Relaxed structures from a DFT study of interstitial Ga near the interface of amorphous Al2O3 on amorphous InGa3Zn2O8

They can include metastable forms and reference structures, such as a clean host or a free molecule. Learned potentials proposed many of the starting structures, and made any amorphous part.

A periodic cell (Al52Ga31In10O158Zn20, charge +1), relaxed in r2SCAN:
271
Lattice="11 0 0 0 11 0 0 0 25.3497" pbc="T T T"
Ga 8.345 3.894 0.231
O 7.85 9.38 0.226
O 0.269 9.913 0.283
In 2.495 3.911 0.443
Zn 7.551 0.331 0.697
Zn 3.593 0.678 0.679
O 5.59 7.207 0.735
Ga 9.576 9.094 0.916
Ga 5.523 5.237 0.958
Ga 3.426 7.353 1.002
O 8.947 5.453 1.145
O 5.785 3.196 1.212
O 3.669 5.479 1.166
In 10.976 6.191 1.234
O 1.504 7.736 1.193
O 8.966 2.809 1.613
O 2.989 2.291 1.668
Zn 10.911 2.869 1.701
O 3.301 10.092 1.715
O 0.364 0.99 1.771
Zn 1.444 9.724 1.887
O 8.984 10.556 2.123
O 6.265 0.347 2.169
O 0.795 4.461 2.309
O 9.858 7.792 2.31
Ga 6.033 2.088 2.613
Zn 8.3 6.398 2.75
O 5.998 5.503 2.795
O 3.921 7.821 2.79
O 7.256 7.988 3.098
Ga 10.285 0.373 3.156
Zn 8.677 3.666 3.269
Ga 5.617 7.28 3.314
Ga 2.819 1.999 3.443
Ga 3.864 9.85 3.435
In 7.29 10.006 3.439
O 0.387 9.831 3.59
O 4.641 2.531 3.857
Zn 4.773 4.561 3.897
O 0.965 6.712 3.851
Ga 10.728 8.068 3.92
O 7.264 2.442 3.953
O 2.882 0.333 4.119
Ga 1.276 4.809 4.059
O 10.012 1.857 4.276
O 8.717 5.232 4.286
Zn 2.793 7.139 4.337
O 5.43 9.773 4.39
O 1.764 2.948 4.565
O 3.122 5.212 4.706
O 8.665 10.676 4.897
O 2.973 8.905 5.062
Zn 1.62 10.333 5.107
Ga 8.319 1.514 5.206
O 5.18 7.219 5.16
Ga 5.496 2.427 5.546
O 5.883 4.244 5.622
O 10.057 7.998 5.594
Zn 10.715 2.924 5.834
O 0.539 4.705 5.805
Ga 4.658 8.845 5.958
O 6.662 1.129 6.119
In 7.801 4.973 6.18
Zn 4.796 5.86 6.4
O 8.768 2.864 6.486
In 2.47 3.872 6.507
Zn 10.752 6.334 6.542
In 9.125 9.543 6.633
O 4.051 2.417 6.727
O 0.603 10.31 6.687
O 4.575 10.38 7.03
O 7.106 9.12 7.181
O 0.993 2.504 7.417
O 9.189 5.754 7.423
O 1.359 7.07 7.382
Ga 6.356 10.784 7.389
O 6.321 5.974 7.62
Zn 1.53 0.633 7.703
Ga 0.874 8.759 7.74
O 3.664 5.094 7.797
O 4.27 7.968 7.857
O 8.828 0.237 7.999
Ga 4.438 1.847 8.425
O 10.114 8.836 8.402
In 8.05 2.204 8.454
Zn 2.825 6.74 8.631
O 6.131 1.132 8.698
In 6.281 7.78 8.738
Ga 3.895 9.703 8.713
O 3.145 0.653 8.851
Ga 5.448 4.74 8.864
O 2.064 9.372 8.965
O 7.168 3.983 9.055
Ga 0.404 2.731 9.187
Zn 8.911 5.107 9.184
O 9.685 3.205 9.518
O 0.299 0.842 9.558
O 4.504 3.222 9.636
O 5.555 9.641 9.646
Ga 9.637 10.896 9.666
O 1.649 3.899 9.889
O 7.897 7.157 9.944
Ga 9.601 7.859 9.882
O 10.406 6.234 10.076
O 5.278 6.064 10.171
Zn 1.914 10.997 10.315
Zn 6.325 0.228 10.548
O 8.247 0.958 10.495
O 2.464 6.863 10.726
Ga 3.137 3.267 10.853
O 9.897 9.466 10.865
In 0.842 5.349 11.226
Zn 7.041 5.841 11.249
O 3.065 9.821 11.295
O 2.47 1.676 11.517
In 9.156 2.507 11.634
Ga 4.234 6.422 11.727
O 5.359 1.092 12.017
O 8.013 4.328 12.034
Ga 2.223 8.373 11.953
O 10.885 3.548 12.107
O 3.533 4.622 12.066
O 5.982 7.024 12.423
Zn 3.764 0.151 12.526
O 10.417 0.678 12.466
Ga 9.15 6.789 12.672
Ga 1.105 1.366 12.783
Ga 10.004 9.748 12.758
O 0.605 8.404 12.961
O 8.437 8.505 12.963
O 3.447 7.53 13.076
O 0.802 5.62 13.32
Ga 6.237 1.793 13.443
Ga 6.612 8.418 13.499
O 2.067 10.955 13.533
O 8.13 1.968 13.606
O 6.062 3.622 13.74
Al 7.827 4.14 13.801
Zn 4.201 4.165 13.777
O 6.318 10.192 13.845
Al 0.145 4.042 13.863
O 1.228 2.636 14.04
Al 0.74 7.111 14.254
O 9.491 4 14.575
O 9.785 10.216 14.566
O 7.528 5.693 14.746
Ga 9.294 0.994 14.838
Al 3.749 7.542 14.897
O 4.222 5.743 15.012
O 5.807 7.689 15.123
O 5.469 1.438 15.162
O 10.301 7.302 15.249
O 3.443 9.317 15.205
Al 2.085 10.461 15.207
O 2.081 6.854 15.325
Al 6.337 10.905 15.429
O 3.277 3.462 15.473
Al 5.899 5.87 15.621
Al 1.491 2.515 15.815
O 0.805 4.292 15.776
Al 2.513 5.155 15.832
Al 8.744 6.557 15.829
Al 10.011 9.034 15.943
O 7.941 0.394 16.028
O 10.501 1.927 15.964
O 2.313 0.971 16.07
O 8.332 8.304 16.14
O 0.75 9.615 16.063
Al 4.781 2.777 16.201
Al 9.831 3.606 16.398
O 5.832 4.208 16.495
O 5.739 9.824 16.639
Al 6.665 8.284 16.781
O 9.038 5.198 16.935
Al 4.095 9.33 16.88
O 8.116 2.896 16.985
O 4.098 7.604 17.052
O 6.819 6.43 17.151
Al 7.354 4.45 17.389
Al 7.969 1.256 17.582
O 2.612 5.282 17.586
O 4.352 2.015 17.696
O 2.923 10.229 17.693
O 1.598 2.608 17.759
Al 1.188 9.637 17.816
Al 2.733 1.061 17.936
O 10.282 9.15 18.142
O 10.385 3.508 18.208
Al 2.903 6.942 18.162
O 1.478 7.966 18.265
O 6.553 0.646 18.403
Al 1.272 4.346 18.398
O 9.415 0.856 18.51
Al 10.977 1.835 18.537
O 6.933 8.558 18.521
O 0.953 0.255 18.583
O 0.208 5.752 18.608
Al 9.549 5.081 18.981
Al 7.337 6.859 18.974
Al 10.836 7.46 18.988
O 7.585 4.814 19.101
O 9.083 6.887 19.09
Al 5.171 1.587 19.253
Al 9.535 10.285 19.365
Al 6.43 10.066 19.468
O 4.749 9.372 19.61
O 3.435 0.972 19.694
O 3.527 6.786 19.783
O 1.972 4.259 20.098
O 6.024 6.454 20.099
O 0.542 1.939 20.248
O 6.038 2.922 20.156
O 8.043 10.162 20.25
Al 1.062 0.191 20.485
Al 6.206 4.713 20.553
Al 4.959 7.851 20.611
O 2.162 9.767 20.597
O 5.731 0.469 20.67
O 9.864 4.721 20.696
O 0.254 7.512 20.708
Al 3.844 10.493 20.691
O 10.522 10.355 20.788
Al 3.017 5.511 20.863
Al 1.384 3.041 21.273
O 4.446 4.615 21.414
Al 6.64 1.813 21.51
Al 1.795 8.179 21.548
O 6.324 8.67 21.515
Al 0.121 5.84 21.574
O 3.667 8.222 21.875
Al 7.694 9.613 21.904
O 8.322 2.366 21.968
O 7.258 4.899 22.042
O 1.877 6.275 21.959
Al 8.937 4.222 22.153
O 1.078 0.451 22.281
O 2.764 2.466 22.277
O 0.495 4.004 22.412
O 3.97 10.933 22.506
Al 10.703 10.21 22.605
Al 4.203 3.41 22.69
O 9.173 9.077 22.728
O 9.844 6.037 22.796
O 7.179 0.139 22.854
O 5.693 2.474 22.864
O 0.897 8.866 23.047
Al 2.552 0.841 23.064
O 5.07 6.415 23.425
Al 8.534 1.413 23.475
Al 6.639 5.782 23.456
Al 4.271 7.93 23.481
Al 5.445 10.825 23.527
Al 9.308 7.49 23.557
O 10.017 0.501 23.891
O 9.308 3.742 23.942
O 7.636 7.135 24.041
Al 0.073 3.979 24.084
O 5.461 9.154 24.119
O 4.095 3.51 24.449
O 2.95 8.038 24.64
O 2.14 0.564 24.715
Al 5.744 2.608 24.782
O 6.682 4.599 24.836
Al 1.123 8.41 24.786
O 5.166 0.875 24.911
O 7.57 1.94 24.878
O 0.961 5.184 24.995
O 10.334 7.719 24.988
O 0.549 2.612 25.099
Al 6.634 8.211 25.072
Al 0.435 0.768 25.246

A periodic cell (Al52Ga31In10O158Zn20, charge +1), relaxed in r2SCAN:
271
Lattice="11 0 0 0 11 0 0 0 25.3497" pbc="T T T"
Ga 8.354 3.892 0.23
O 7.855 9.376 0.233
O 0.271 9.91 0.288
In 2.51 3.908 0.426
Zn 7.546 0.325 0.7
Zn 3.597 0.682 0.671
O 5.618 7.204 0.772
Ga 9.576 9.094 0.925
Ga 5.536 5.237 0.955
Ga 3.416 7.343 1.007
O 5.781 3.191 1.208
O 3.678 5.473 1.167
O 8.937 5.454 1.161
In 10.964 6.191 1.232
O 1.499 7.731 1.204
O 8.973 2.811 1.617
O 2.974 2.293 1.668
Zn 10.92 2.875 1.69
O 3.277 10.117 1.732
O 0.357 0.991 1.773
Zn 1.427 9.72 1.901
O 8.975 10.555 2.138
O 6.261 0.344 2.174
O 0.771 4.475 2.326
O 9.854 7.793 2.326
Ga 6.027 2.086 2.611
O 5.995 5.495 2.803
Zn 8.293 6.399 2.762
O 3.911 7.829 2.784
O 7.255 7.986 3.145
Ga 10.273 0.388 3.16
Zn 8.677 3.666 3.273
Ga 5.608 7.278 3.299
Ga 2.794 1.998 3.442
Ga 3.838 9.871 3.447
In 7.277 10.008 3.457
O 0.364 9.837 3.608
O 4.624 2.523 3.849
Zn 4.747 4.552 3.875
O 0.944 6.722 3.903
Ga 10.703 8.076 3.949
O 7.255 2.445 3.953
O 2.844 0.342 4.146
Ga 1.254 4.816 4.072
O 9.991 1.862 4.296
O 8.721 5.23 4.304
Zn 2.791 7.142 4.319
O 5.404 9.793 4.397
O 1.743 2.951 4.571
O 3.106 5.21 4.701
O 8.644 10.682 4.922
O 2.941 8.91 5.062
Zn 1.584 10.329 5.134
Ga 8.292 1.521 5.222
O 5.145 7.23 5.151
Ga 5.472 2.426 5.538
O 5.871 4.238 5.61
O 10.044 8.012 5.64
O 0.52 4.701 5.826
Zn 10.682 2.926 5.855
Ga 4.627 8.861 5.951
O 6.634 1.133 6.122
In 7.791 4.974 6.185
Zn 4.779 5.836 6.361
O 8.733 2.869 6.519
In 2.441 3.853 6.511
Zn 10.721 6.327 6.547
O 4.026 2.416 6.721
In 9.115 9.575 6.669
O 0.549 10.301 6.718
O 4.55 10.399 7.033
O 7.087 9.136 7.168
O 0.944 2.486 7.446
Ga 6.335 10.796 7.402
O 9.178 5.734 7.468
O 1.259 7.055 7.513
O 6.299 5.955 7.602
Zn 1.493 0.623 7.728
O 3.639 5.095 7.771
O 4.217 7.991 7.834
Ga 0.816 8.763 7.801
O 8.787 0.253 8.049
Ga 4.418 1.849 8.416
In 8.018 2.231 8.505
O 10.071 8.905 8.521
Zn 2.826 6.728 8.622
O 6.113 1.151 8.709
In 6.221 7.795 8.681
Ga 3.862 9.727 8.71
O 3.111 0.68 8.862
Ga 5.405 4.751 8.86
O 2.028 9.427 8.967
Ga 0.36 2.747 9.214
O 7.123 4.007 9.168
Zn 8.839 5.138 9.229
O 4.468 3.229 9.622
O 9.647 3.241 9.573
O 5.529 9.661 9.62
O 0.232 0.866 9.673
Ga 9.582 10.902 9.727
O 1.61 3.931 9.874
O 7.807 7.206 9.904
Ga 9.492 7.914 9.97
O 5.169 6.116 10.108
Zn 1.889 0.015 10.336
O 10.191 6.263 10.423
O 8.224 1 10.545
Zn 6.308 0.218 10.564
O 2.424 6.904 10.717
Ga 3.091 3.261 10.825
O 9.79 9.492 11.008
Zn 6.916 5.952 11.197
In 0.925 5.389 11.293
O 3.053 9.823 11.292
O 2.409 1.685 11.514
In 9.193 2.547 11.686
Ga 4.157 6.424 11.718
O 5.306 1.069 12.01
O 3.477 4.627 12.017
Ga 2.208 8.398 11.984
O 10.884 3.669 12.132
O 8.132 4.699 12.127
O 5.849 6.977 12.417
Zn 3.716 0.154 12.53
Ga 9.397 6.188 12.543
O 10.294 1.008 12.832
Ga 1.093 1.419 12.84
O 8.442 7.939 12.897
Ga 9.858 9.195 12.873
O 0.612 8.307 12.987
O 3.384 7.514 13.102
Ga 6.159 1.917 13.361
O 1.119 5.536 13.434
O 8.015 2.2 13.518
Ga 6.656 8.255 13.487
O 2.007 10.946 13.511
O 5.972 3.736 13.611
O 6.525 10.061 13.736
Al 7.797 4.114 13.839
Zn 4.084 4.199 13.766
Al 0.213 4.068 13.906
O 1.352 2.711 14.04
Al 0.79 7.038 14.298
O 9.753 10.028 14.498
Ga 9.486 0.936 14.629
O 9.533 4.024 14.58
O 7.517 5.635 14.794
Al 3.754 7.546 14.915
O 4.201 5.74 15.035
O 5.514 1.406 15.072
O 5.806 7.639 15.107
O 3.471 9.349 15.157
Al 2.089 10.467 15.191
O 10.389 7.269 15.338
Al 6.463 10.873 15.275
O 2.104 6.905 15.429
O 3.302 3.46 15.501
Al 5.888 5.825 15.632
Al 1.53 2.518 15.825
O 0.826 4.29 15.84
Al 8.811 6.506 15.76
O 8.053 0.44 15.858
O 10.568 1.91 15.9
Al 2.53 5.17 15.855
O 2.36 0.971 16.048
Al 10.037 8.979 15.999
O 8.341 8.227 16.108
O 0.755 9.659 16.063
Al 4.81 2.729 16.158
Al 9.857 3.58 16.39
O 5.864 4.147 16.455
O 5.818 9.836 16.523
Al 6.67 8.244 16.738
Al 4.162 9.387 16.812
O 9.056 5.191 16.939
O 8.156 2.893 16.955
O 4.139 7.664 17.044
O 6.761 6.39 17.178
Al 7.375 4.442 17.369
Al 8.04 1.228 17.465
O 2.653 5.296 17.608
O 4.405 1.973 17.657
O 2.978 10.228 17.677
O 1.639 2.592 17.765
Al 1.237 9.639 17.8
Al 2.778 1.056 17.927
Al 2.944 6.974 18.147
O 10.284 9.131 18.096
O 10.413 3.486 18.199
O 6.626 0.637 18.334
O 1.498 7.975 18.265
Al 1.294 4.346 18.378
O 9.451 0.822 18.457
Al 0.011 1.819 18.531
O 6.948 8.562 18.47
O 0.993 0.239 18.581
O 0.221 5.744 18.599
Al 7.345 6.857 18.942
Al 9.559 5.074 18.962
Al 10.852 7.449 18.969
O 7.603 4.798 19.089
O 9.093 6.885 19.083
Al 5.233 1.585 19.214
Al 9.548 10.262 19.34
Al 6.474 10.084 19.396
O 4.811 9.375 19.635
O 3.493 0.975 19.674
O 3.553 6.803 19.777
O 6.055 2.931 20.138
O 1.985 4.254 20.088
O 6.054 6.462 20.096
O 0.562 1.922 20.245
O 8.059 10.107 20.233
Al 1.079 0.175 20.479
Al 6.235 4.72 20.534
O 5.8 0.479 20.625
Al 4.992 7.851 20.63
O 2.201 9.768 20.593
O 9.877 4.719 20.684
O 0.272 7.517 20.692
Al 3.881 10.503 20.674
Al 3.034 5.513 20.838
O 10.537 10.338 20.766
Al 1.394 3.041 21.261
O 4.464 4.624 21.407
Al 6.659 1.831 21.49
Al 1.818 8.171 21.539
Al 0.131 5.845 21.552
O 6.334 8.616 21.603
O 1.887 6.266 21.94
O 3.681 8.204 21.887
Al 7.7 9.59 21.896
O 8.339 2.36 21.974
O 7.272 4.896 22.039
Al 8.957 4.225 22.151
O 1.092 0.429 22.275
O 2.774 2.459 22.264
O 0.497 3.992 22.407
O 4.004 10.941 22.487
Al 10.714 10.195 22.591
Al 4.214 3.407 22.672
O 9.187 9.07 22.722
O 9.862 6.043 22.782
O 7.192 0.117 22.856
O 5.707 2.473 22.851
Al 2.568 0.831 23.05
O 0.908 8.852 23.043
Al 8.532 1.381 23.468
Al 6.651 5.777 23.455
O 5.078 6.404 23.477
Al 4.282 7.923 23.492
Al 5.463 10.811 23.53
Al 9.318 7.486 23.554
O 10.029 0.491 23.883
O 9.318 3.768 23.948
Al 0.082 3.978 24.08
O 7.651 7.123 24.053
O 5.452 9.152 24.156
O 4.102 3.502 24.434
O 2.953 8.03 24.649
O 2.148 0.559 24.704
Al 5.756 2.608 24.771
O 6.69 4.587 24.835
Al 1.125 8.406 24.788
O 5.175 0.875 24.906
O 7.582 1.931 24.874
O 0.967 5.179 25.001
O 10.336 7.716 24.994
O 0.555 2.608 25.096
Al 6.641 8.2 25.078
Al 0.44 0.764 25.237

A periodic cell (Al52Ga31In10O158Zn20, net moment 1 μB), relaxed in r2SCAN:
271
Lattice="11 0 0 0 11 0 0 0 25.3497" pbc="T T T"
O 7.857 9.385 0.184
Ga 8.316 3.915 0.259
O 0.274 9.919 0.268
In 2.499 3.916 0.45
Zn 7.552 0.331 0.65
Zn 3.602 0.667 0.684
O 5.565 7.211 0.661
Ga 5.521 5.254 0.947
Ga 9.575 9.105 0.908
Ga 3.436 7.372 0.998
O 3.667 5.491 1.15
O 8.949 5.487 1.071
O 5.799 3.213 1.192
In 10.988 6.201 1.225
O 1.511 7.745 1.181
O 8.994 2.826 1.589
O 2.992 2.28 1.657
Zn 10.935 2.869 1.714
O 3.289 10.076 1.706
O 0.363 0.986 1.786
Zn 1.425 9.726 1.904
O 6.266 0.356 2.131
O 8.985 10.57 2.087
O 0.828 4.473 2.277
O 9.858 7.795 2.291
Ga 6.035 2.093 2.598
Zn 8.287 6.393 2.704
O 5.999 5.524 2.777
O 3.937 7.818 2.791
O 7.252 8.005 3.036
Ga 10.254 0.377 3.181
Zn 8.746 3.612 3.301
Ga 2.808 1.985 3.436
Ga 5.631 7.292 3.356
Ga 3.851 9.849 3.433
In 7.289 10.025 3.422
O 0.366 9.826 3.6
O 4.631 2.518 3.835
O 0.95 6.716 3.848
O 7.265 2.453 3.933
Zn 4.759 4.554 3.862
Ga 10.697 8.062 3.926
Ga 1.282 4.81 4.046
O 2.849 0.316 4.121
O 8.752 5.247 4.236
O 9.972 1.924 4.252
Zn 2.785 7.146 4.315
O 5.426 9.768 4.369
O 1.757 2.958 4.542
O 3.12 5.229 4.693
O 8.709 10.705 4.856
O 2.98 8.894 5.08
Zn 1.597 10.294 5.127
Ga 8.286 1.529 5.225
O 5.235 7.227 5.192
Ga 5.469 2.419 5.535
O 5.871 4.239 5.577
O 10.052 7.993 5.622
Zn 10.678 2.932 5.835
O 0.527 4.71 5.794
Ga 4.685 8.868 5.96
O 6.63 1.103 6.077
In 7.814 4.98 6.103
Zn 4.812 5.818 6.373
O 8.708 2.893 6.524
In 2.441 3.862 6.511
Zn 10.741 6.325 6.519
In 9.137 9.573 6.629
O 4.022 2.413 6.717
O 0.549 10.278 6.718
O 4.621 10.399 7.05
O 7.11 9.096 7.141
O 0.927 2.46 7.378
O 9.179 5.758 7.432
Ga 6.428 10.8 7.418
O 6.34 5.878 7.639
O 1.208 7.035 7.598
Zn 1.551 0.628 7.651
O 3.656 5.101 7.785
O 4.266 7.975 7.822
Ga 0.819 8.768 7.831
O 8.684 0.245 8
Ga 4.418 1.834 8.408
In 7.993 2.283 8.545
Zn 2.852 6.76 8.603
O 10.076 8.97 8.596
O 6.117 1.16 8.713
In 6.276 7.766 8.668
Ga 3.912 9.714 8.703
O 3.114 0.66 8.854
Ga 5.372 4.731 8.883
O 2.08 9.389 8.963
Ga 0.326 2.718 9.138
Zn 8.686 5.161 9.123
O 7.078 4.029 9.43
O 0.195 0.853 9.646
O 4.47 3.202 9.644
O 9.652 3.324 9.562
O 5.57 9.619 9.641
Ga 9.553 10.88 9.662
O 1.635 3.849 9.785
O 7.894 7.076 9.884
Ga 9.496 7.958 10.032
O 5.188 6.115 10.128
Zn 1.855 10.983 10.292
O 8.234 1.018 10.514
Zn 6.337 0.197 10.554
O 2.486 6.946 10.717
Ga 3.081 3.227 10.822
O 10.303 6.487 10.829
O 9.672 9.537 11.075
In 1.066 5.334 11.201
Zn 6.933 5.796 11.164
O 3.013 9.835 11.314
O 2.416 1.657 11.52
In 9.254 2.511 11.664
Ga 4.211 6.46 11.706
O 5.342 1.018 12.032
O 3.368 4.656 12.048
Ga 2.203 8.393 12.009
O 10.935 3.685 12.146
O 8.294 4.793 12.266
O 5.971 6.91 12.433
Zn 3.697 0.179 12.502
Ga 9.469 6.215 12.49
Ga 1.101 1.422 12.835
O 10.307 0.963 12.864
Ga 9.91 9.324 12.912
O 3.466 7.537 13.077
O 8.678 7.806 13.074
O 0.629 8.404 13.102
Ga 6.193 1.907 13.345
O 0.086 5.826 13.442
O 8.041 2.178 13.537
Ga 6.77 8.149 13.533
O 2.016 10.976 13.543
O 6.025 3.743 13.58
Zn 4.135 4.177 13.737
O 6.68 9.954 13.764
Al 7.828 4.109 13.891
O 1.324 2.737 14.031
Al 0.128 4.064 13.953
Al 0.641 7.183 14.449
O 9.718 10.057 14.573
Ga 9.463 0.962 14.656
O 9.489 3.934 14.666
O 7.553 5.651 14.839
Al 3.773 7.527 14.877
O 4.226 5.714 15.036
O 5.544 1.374 15.057
O 5.798 7.613 15.126
O 2.103 6.787 15.25
O 3.428 9.31 15.17
Al 2.075 10.468 15.202
Al 6.494 10.824 15.266
O 3.335 3.428 15.486
Al 5.905 5.807 15.634
O 10.339 7.323 15.587
O 0.885 4.333 15.749
Al 1.53 2.53 15.812
Al 2.582 5.129 15.849
O 8.042 0.434 15.908
Al 8.733 6.556 15.93
O 10.575 1.911 15.955
O 2.349 0.979 16.055
Al 9.964 9.049 16.104
O 0.739 9.655 16.074
Al 4.828 2.682 16.151
O 8.261 8.294 16.161
Al 9.771 3.519 16.443
O 5.864 4.126 16.452
O 5.775 9.829 16.514
Al 6.602 8.248 16.783
Al 4.127 9.376 16.82
O 8.11 2.856 17.027
O 9.02 5.15 16.992
O 4.104 7.644 17.037
O 6.778 6.378 17.187
Al 7.336 4.409 17.419
Al 7.986 1.185 17.522
O 2.64 5.302 17.596
O 4.41 1.956 17.663
O 1.638 2.619 17.75
O 2.95 10.236 17.667
Al 1.227 9.651 17.806
Al 2.768 1.067 17.924
O 10.254 9.157 18.109
O 10.412 3.49 18.2
Al 2.918 6.971 18.157
O 1.474 7.977 18.251
O 6.59 0.578 18.377
Al 1.285 4.355 18.384
O 9.441 0.838 18.466
Al 0.004 1.82 18.509
O 6.887 8.526 18.517
O 0.975 0.251 18.571
O 0.21 5.753 18.576
Al 9.551 5.08 18.942
Al 7.313 6.835 18.986
Al 10.832 7.452 18.966
O 7.575 4.792 19.125
O 9.07 6.887 19.053
Al 5.221 1.549 19.234
Al 9.54 10.297 19.361
Al 6.424 10.006 19.511
O 4.713 9.351 19.577
O 3.438 0.983 19.674
O 3.518 6.789 19.779
O 1.962 4.267 20.09
O 6.005 6.423 20.109
O 0.549 1.938 20.226
O 6.066 2.868 20.169
O 8.06 10.173 20.24
Al 1.075 0.194 20.474
O 5.706 0.426 20.631
Al 6.203 4.667 20.554
Al 4.945 7.841 20.591
O 2.165 9.769 20.578
O 9.877 4.747 20.661
O 0.246 7.508 20.691
Al 3.855 10.501 20.668
O 10.537 10.353 20.774
Al 3.019 5.508 20.857
Al 1.386 3.037 21.256
O 4.438 4.586 21.384
O 6.347 8.699 21.399
Al 1.793 8.192 21.539
Al 6.671 1.717 21.558
Al 0.123 5.841 21.565
O 8.351 2.387 21.933
O 1.873 6.279 21.948
O 3.666 8.229 21.863
Al 7.687 9.652 21.904
O 7.266 4.9 22.03
Al 8.942 4.242 22.1
O 1.077 0.464 22.265
O 2.757 2.47 22.27
O 0.479 3.995 22.391
O 3.958 10.94 22.486
Al 10.695 10.238 22.604
Al 4.207 3.398 22.678
O 9.17 9.097 22.724
O 7.093 0.157 22.771
O 9.83 6.002 22.802
O 5.699 2.478 22.854
O 0.893 8.881 23.029
Al 2.549 0.844 23.059
O 5.063 6.411 23.341
Al 6.634 5.791 23.431
Al 9.309 7.495 23.543
Al 4.264 7.922 23.469
Al 5.434 10.831 23.506
Al 8.743 1.738 23.553
O 10.051 0.567 23.898
O 9.323 3.609 23.91
O 7.627 7.152 23.995
Al 0.097 3.972 24.076
O 5.468 9.148 24.067
O 4.095 3.514 24.434
O 2.947 8.041 24.621
O 2.15 0.559 24.709
Al 5.74 2.604 24.767
O 6.69 4.621 24.812
Al 1.125 8.424 24.778
O 5.16 0.873 24.896
O 7.564 1.967 24.866
O 0.961 5.194 24.966
O 10.342 7.726 24.963
Al 6.636 8.225 25.045
O 0.576 2.617 25.099
Al 0.456 0.771 25.267
